Calculated properties

Within RPBE//rev-vdW-DF2, Hf(CH₃)₂* + H* → Hf(CH₃)* + CH₄* on the Si-terminated HfSi(210) surface (b < c < a) (remark: this method puts whole depositions too far uphill) is found to have a reaction energy (each species adsorbed separately) of 0.28 eV.

Within r2SCAN on HSE06 geometries, a pair made of a native nitrogen interstitial and a native nitrogen interstitial in w-aluminium nitride (charge -1, spin 1/2, about C1 symmetry, nucleus: N with 1 N at 1.33 Å and 3 Al at 1.90 to 2.04 Å, part of the defect and with the most spin) (remark: in a test radical the isotropic part was over 25% off the all-electron value) is found to have an isotropic ¹⁴N hyperfine coupling a of 28.7 MHz and an axial ¹⁴N hyperfine coupling b (A∥ = a + 2b) of 28.0 MHz.

ZnTe (space group F-43m) doped with As to 1.1×10²¹ cm⁻³ (6.25% substitution of Te) (periodic array of neutral dopants, at the undoped r2SCAN+rVV10 lattice, no spin-orbit coupling) was studied in HSE06 on r2SCAN geometries (remark: this method missed its lab check), where its computed change in the band gap on doping (between the host-like band edges) equals -0.128 eV.

Within r2SCAN+rVV10//rev-vdW-DF2, the oxygen adatom on the (111) face of iridium with a pre-existing C5H5 adlayer of 1.2 rings per nm² (1.61 nm² cell) (remark: the same calculation in rev-vdW-DF2 missed its lab check on clean surfaces; the clean surface's cell may differ in width) is found to have a change in adsorption energy from the clean surface (positive if weaker) of 0.03 eV.